Simulation summary

Crystal; Space group; Theory; Result
SrMgO2; P3121; DSH; calculated minimum direct band gap 6.748 eV
Al4GaP3As2; R3m; LAK; calculated minimum direct band gap 2.554 eV
AlAsGeSe; P3m1; mTASK; calculated minimum direct band gap 2.392 eV
CaPbSeO6; P312; HISS+SOC; "calculated minimum direct band gap 4.513 eV; Voigt–Reuss–Hill shear modulus 52.53 GPa; polycrystalline Young's modulus (Hill) 136.2 GPa; C11 261.5 GPa; C12 139.4 GPa; C13 51.39 GPa"